Computed values

- (0001) surface of α-quartz SiO2 with 9.7 geminal silanols per nm², after 6.3 OH/nm² have been substituted by F, one impact of a neutral 25 eV Ar atom, perpendicular impact, aimed 0.42 Å laterally from a surface F at the very top and 1.70 Å from a H atom 0.1 Å beneath the top, 0 K slab, at the instant of greatest force on the projectile: r2SCAN+rVV10 on r2SCAN geometries (remark: not checked against measurements; one trajectory, not a mean) potential energy change ΔE_pot from the resting slab and far-off projectile 9.25 eV
- Si(100)-(2×1), with one OH and one H on each dimer, and every OH on the same side of the row, after 3.4 exchanges per nm² of OH for Cl, one impact of a neutral 25 eV Ar atom, θ_i = 0°, b = 1.39 Å from Cl at +1.9 Å and 1.74 Å from Si at −0.1 Å relative to the top, T_slab = 0 K, at max force on the projectile: DFT (r2SCAN) (remark: not checked against measurements; one trajectory, not a mean) potential energy change ΔE_pot from the resting slab and far-off projectile 6.32 eV